Simulation summary

With r2SCAN shifted to the HSE06 gap, we obtain for K4ThO4 (C2/m) a calculated onset–gap separation (E_onset − E_gap) of 0.20 eV, a direct absorption onset at α = 10 μm⁻¹ of 4.43 eV, an absorption coefficient at 589 nm from direct transitions of 0.00 per μm and an ideal PCE at 0.5 μm absorber thickness (direct transitions only) of 6.3 %. With r2SCAN+rVV10 shifted to the HSE06 gap, we obtain for K₃YBi₂Te₆ (No. 12) a calculated onset–gap separation (E_onset − E_gap) of 0.20 eV, a direct absorption onset at α = 10 μm⁻¹ of 2.54 eV, an absorption coefficient at 589 nm from direct transitions of 0.00 per μm and an ideal PCE at 0.5 μm absorber thickness (direct transitions only) of 11.9 %. With r2SCAN shifted to the HSE06 gap + SOC, we obtain for Fr₄CdBi₂ (No. 166) a calculated onset–gap separation (E_onset − E_gap) of 0.63 eV, a direct absorption onset at α = 10 μm⁻¹ of 1.60 eV, an absorption coefficient at 589 nm from direct transitions of 22 per μm and an ideal PCE at 0.5 μm absorber thickness (direct transitions only) of 6.9 %. Calculations on Tl₃SmHo₂S₆ (No. 12) with r2SCAN+rVV10 shifted to the HSE06 gap (remark: 4f levels left out) yield a calculated onset–gap separation (E_onset − E_gap) of 1.05 eV, a direct absorption onset at α = 10 μm⁻¹ of 3.67 eV, an absorption coefficient at 589 nm from direct transitions of 0.00 per μm and an ideal PCE at 0.5 μm absorber thickness (direct transitions only) of 2.0 %. Calculations on Ag₄ZrS₄ (No. 121) with r2SCAN shifted to the HSE06 gap yield a calculated onset–gap separation (E_onset − E_gap) of 0.63 eV, a direct absorption onset at α = 10 μm⁻¹ of 3.58 eV, an absorption coefficient at 589 nm from direct transitions of 0.00 per μm and an ideal PCE at 0.5 μm absorber thickness (direct transitions only) of 4.5 %. Calculations on Ac₃Mg₂VO₉ (No. 164) with r2SCAN shifted to the HSE06 gap yield a calculated onset–gap separation (E_onset − E_gap) of 0.22 eV, a direct absorption onset at α = 10 μm⁻¹ of 3.30 eV, an absorption coefficient at 589 nm from direct transitions of 0.00 per μm and an ideal PCE at 0.5 μm absorber thickness (direct transitions only) of 7.4 %. With r2SCAN+rVV10 shifted to the HSE06 gap, we obtain for TaMoS₄ (No. 6) a calculated onset–gap separation (E_onset − E_gap) of 0.15 eV, a direct absorption onset at α = 10 μm⁻¹ of 0.74 eV, an absorption coefficient at 589 nm from direct transitions of 1.3 per μm and an ideal PCE at 0.5 μm absorber thickness (direct transitions only) of 16.5 %. With r2SCAN+rVV10 shifted to the HSE06 gap, we obtain for KAg₂SbSe₄ (No. 121) a calculated onset–gap separation (E_onset − E_gap) of 1.25 eV, a direct absorption onset at α = 10 μm⁻¹ of 2.04 eV, an absorption coefficient at 589 nm from direct transitions of 19 per μm and an ideal PCE at 0.5 μm absorber thickness (direct transitions only) of 6.1 %. With r2SCAN+rVV10 shifted to the HSE06 gap, we obtain for AgAuSe (Cc) a calculated onset–gap separation (E_onset − E_gap) of 0.28 eV, a direct absorption onset at α = 10 μm⁻¹ of 2.51 eV, an absorption coefficient at 589 nm from direct transitions of 2.7 per μm and an ideal PCE at 0.5 μm absorber thickness (direct transitions only) of 17.9 %. With r2SCAN shifted to the HSE06 gap, we obtain for Rb3BiPu2O9 (P3m1) a calculated onset–gap separation (E_onset − E_gap) of 0.26 eV, a direct absorption onset at α = 10 μm⁻¹ of 2.69 eV, an absorption coefficient at 589 nm from direct transitions of 0.00 per μm and an ideal PCE at 0.5 μm absorber thickness (direct transitions only) of 11.7 %. Calculations on CsAg₂SbSe₄ (No. 23) with r2SCAN+rVV10 shifted to the HSE06 gap yield a calculated onset–gap separation (E_onset − E_gap) of 0.84 eV, a direct absorption onset at α = 10 μm⁻¹ of 2.62 eV, an absorption coefficient at 589 nm from direct transitions of 0.79 per μm and an ideal PCE at 0.5 μm absorber thickness (direct transitions only) of 14.5 %. Calculations on YVRh2Sb2 (Pmn21) with r2SCAN shifted to the HSE06 gap yield a calculated onset–gap separation (E_onset − E_gap) of 0.51 eV, a direct absorption onset at α = 10 μm⁻¹ of 1.72 eV, an absorption coefficient at 589 nm from direct transitions of 41 per μm and an ideal PCE at 0.5 μm absorber thickness (direct transitions only) of 19.5 %. With r2SCAN shifted to the HSE06 gap, we obtain for MgAuF₆ (No. 15) a calculated onset–gap separation (E_onset − E_gap) of 0.08 eV, a direct absorption onset at α = 10 μm⁻¹ of 2.77 eV, an absorption coefficient at 589 nm from direct transitions of 0.00 per μm and an ideal PCE at 0.5 μm absorber thickness (direct transitions only) of 8.6 %. With r2SCAN+rVV10 shifted to the HSE06 gap, we obtain for Ba₅As₂OSe (No. 36) a calculated onset–gap separation (E_onset − E_gap) of 0.07 eV, a direct absorption onset at α = 10 μm⁻¹ of 2.25 eV, an absorption coefficient at 589 nm from direct transitions of 5.7 per μm and an ideal PCE at 0.5 μm absorber thickness (direct transitions only) of 30.3 %. Calculations on ordered Mg₀.₅Cd₀.₅Te₀.₅Se₀.₅ (No. 160) with r2SCAN shifted to the HSE06 gap + SOC yield a calculated onset–gap separation (E_onset − E_gap) of 0.32 eV, a direct absorption onset at α = 10 μm⁻¹ of 3.34 eV, an absorption coefficient at 589 nm from direct transitions of 1.8 per μm and an ideal PCE at 0.5 μm absorber thickness (direct transitions only) of 22.1 %. Calculations on Mg3Mn3O4(BO3)2 (P1) with r2SCAN+U shifted to the HSE06 gap yield a calculated onset–gap separation (E_onset − E_gap) of 0.02 eV, a direct absorption onset at α = 10 μm⁻¹ of 2.81 eV, an absorption coefficient at 589 nm from direct transitions of 1.7 per μm and an ideal PCE at 0.5 μm absorber thickness (direct transitions only) of 19.1 %.